First-principles data

Au2 Ni4 Si7 [C2/m, No. 12] by r²SCAN -> EFG tensor eigenvalue Vzz for Au 20.9 ×10²¹ V/m², Au-site field-gradient asymmetry parameter 0.81, unsigned quadrupole coupling constant (QCC) of Au 277 MHz, position of the highest-frequency peak in the gold NQR spectrum 153 MHz
Au1 Pd5 [C2/m, No. 12] by r²SCAN -> EFG tensor eigenvalue Vzz for Au -0.71 ×10²¹ V/m², Au-site field-gradient asymmetry parameter 0.36, unsigned quadrupole coupling constant (QCC) of Au 9.39 MHz, position of the highest-frequency peak in the gold NQR spectrum 4.79 MHz
Ni5 Pt2 V2 [P-1, No. 2] by r²SCAN -> EFG tensor eigenvalue Vzz for Pt 5.55 ×10²¹ V/m², Pt-site field-gradient asymmetry parameter 0.76
In4 Pd3 Pt1 [R3, No. 146] by r²SCAN -> EFG tensor eigenvalue Vzz for Pt 0.01 ×10²¹ V/m²
Cu1 Ir1 Sr3 [Pmmn, No. 59] by r²SCAN -> EFG tensor eigenvalue Vzz for Ir 10.2 ×10²¹ V/m², Ir-site field-gradient asymmetry parameter 0.33, unsigned quadrupole coupling constant (QCC) of Ir 202 MHz, position of the highest-frequency peak in the iridium NQR spectrum 103 MHz
Ni4PtSn [P6/mmm] by r²SCAN -> EFG tensor eigenvalue Vzz for Pt 2.83 ×10²¹ V/m², Pt-site field-gradient asymmetry parameter 0.00
CsAu(NH3) [C2/c] by r²SCAN -> EFG tensor eigenvalue Vzz for Au 16.9 ×10²¹ V/m², Au-site field-gradient asymmetry parameter 0.65
La6PtAu2N [P21/c] by r²SCAN -> EFG tensor eigenvalue Vzz for Au -15.2 ×10²¹ V/m², Au-site field-gradient asymmetry parameter 0.96, unsigned quadrupole coupling constant (QCC) of Au 202 MHz, position of the highest-frequency peak in the gold NQR spectrum 115 MHz
Al1 Co2 Ir2 Zn1 Zr2 [P-4m2, No. 115] by r²SCAN -> EFG tensor eigenvalue Vzz for Ir -2.14 ×10²¹ V/m², Ir-site field-gradient asymmetry parameter 0.81
La3 Ni1 Pt2 Sn3 [P-62m, No. 189] by r²SCAN -> EFG tensor eigenvalue Vzz for Pt 38.3 ×10²¹ V/m², Pt-site field-gradient asymmetry parameter 0.00
Ba2 Ir1 O6 [P63mc, No. 186] by r²SCAN -> EFG tensor eigenvalue Vzz for Ir 2.44 ×10²¹ V/m², Ir-site field-gradient asymmetry parameter 0.00, unsigned quadrupole coupling constant (QCC) of Ir 48.1 MHz, position of the highest-frequency peak in the iridium NQR spectrum 24.0 MHz
Au1 S2 Sc1 [R3m, No. 160] by r²SCAN -> EFG tensor eigenvalue Vzz for Au -22.4 ×10²¹ V/m², Au-site field-gradient asymmetry parameter 0.00, unsigned quadrupole coupling constant (QCC) of Au 296 MHz, position of the highest-frequency peak in the gold NQR spectrum 148 MHz
Au1 Pd9 Sb2 [P4/mmm, No. 123] by r²SCAN -> EFG tensor eigenvalue Vzz for Au 1.82 ×10²¹ V/m², Au-site field-gradient asymmetry parameter 0.00, unsigned quadrupole coupling constant (QCC) of Au 24.1 MHz, position of the highest-frequency peak in the gold NQR spectrum 12.1 MHz
Au1 Hf2 Nb2 [I4/mmm, No. 139] by r²SCAN -> EFG tensor eigenvalue Vzz for Au -22.4 ×10²¹ V/m², Au-site field-gradient asymmetry parameter 0.00, unsigned quadrupole coupling constant (QCC) of Au 297 MHz, position of the highest-frequency peak in the gold NQR spectrum 148 MHz
Au2 Bi2 Ca1 Sr1 [P-3m1, No. 164] by r2SCAN+rVV10 -> EFG tensor eigenvalue Vzz for Au 29.1 ×10²¹ V/m², Au-site field-gradient asymmetry parameter 0.00, unsigned quadrupole coupling constant (QCC) of Au 385 MHz, position of the highest-frequency peak in the gold NQR spectrum 192 MHz
Ir1 Nb1 O6 Sr2 [P21/m, No. 11] by r²SCAN -> EFG tensor eigenvalue Vzz for Ir 6.10 ×10²¹ V/m², Ir-site field-gradient asymmetry parameter 0.50, unsigned quadrupole coupling constant (QCC) of Ir 120 MHz, position of the highest-frequency peak in the iridium NQR spectrum 62.6 MHz